compound; space group; system; theory; remark; isotropic hyperfine interaction with the ²⁹Si nucleus [MHz]; silicon-29 dipolar hyperfine coupling constant (A∥ − A_iso)/2 [MHz]
4H-SiC; -; Os_Si center, 4H polytype, charge +2, spin 1, on the quasi-cubic site of Si, about C3v symmetry, nucleus: Si with 4 C at 1.86 to 1.94 Å, 3.11 Å from the atom with the most spin, mean of 3 alike; DD-PBE0 on HSE06 geometries; the isotropic part lacks core polarization; -20.1; -2.98
sinoite (Si₂N₂O); -; vanadium replacing Si, charge -2, spin 3/2, about C1 symmetry, nucleus: Si with 1 O at 1.64 Å and 3 N at 1.65 to 1.76 Å, 3.28 Å from the atom with the most spin; DD-PBE0 on HSE06 geometries; the isotropic part lacks core polarization; -13.6; -0.69
zircon (ZrSiO₄); -; F_O–Va_O pair, charge -2, spin 1/2, about Cs symmetry, nucleus: Si with 4 O at 1.63 to 1.67 Å, 2.8 Å from the atom with the most spin; PBEsol on HSE06 geometries; the isotropic part lacks core polarization; 4.10; 0.44
beta-Si₃N₄; P6₃/m; Nb_Si center, charge -1, spin 1, about Cs symmetry, nucleus: Si with 4 N at 1.67 to 1.73 Å, 3.18 Å from the atom with the most spin; DD-PBE0 on HSE06 geometries; the isotropic part lacks core polarization; -16.9; -1.18
diamond cubic Si; Fd-3m; Ga_Si–Te_Si pair, charge 0, spin 1/2, about C3v symmetry, nucleus: Si with 4 Si at 2.36 Å, 4.48 Å from the atom with the most spin, mean of 3 alike, the higher in isotropic coupling's size of 2 such; HSE06; "the cell is far too small for this state; sensitive to the k-mesh; the isotropic part lacks core polarization"; -22.9; 0.07
zircon-type HfSiO₄; -; Al_Si–P_Si pair, charge -1, spin 1/2, about C1 symmetry, nucleus: Si with 4 O at 1.62 to 1.63 Å, 5.5 Å from the atom with the most spin; PBEsol on HSE06 geometries; "this charge is never the stable one; the isotropic part lacks core polarization"; -2.18; -0.23
alpha-quartz SiO₂; -; Sn_Si–Cuᵢ pair, charge 0, spin 1/2, about C1 symmetry, nucleus: Si with 4 O at 1.59 to 1.62 Å, 3.21 Å from the atom with the most spin; HSE06; "this charge is never the stable one; the isotropic part lacks core polarization"; -3.54; -1.26
zinc-blende Si₀.₅Ge₀.₅; -; Y_Si center, an ordered alloy, charge 0, spin 1/2, about Cs symmetry, nucleus: Si with 4 Ge at 2.38 to 2.41 Å, 5.28 Å from the atom with the most spin, mean of 2 alike; r2SCAN on HSE06 geometries; "sensitive to the k-mesh; the isotropic part lacks core polarization"; -6.11; -0.64